{"formula": "Al1 As5 Ga2 In2", "sg": "No. 119", "xc": "PET-OMAD-S (machine-learned potential)", "G_VRH [GPa]": 29.79, "VRH Young's modulus [GPa]": 76.65, "c11 [GPa]": 107.7, "c12 [GPa]": 25.06, "c13 [GPa]": 46.50, "c33 [GPa]": 86.95}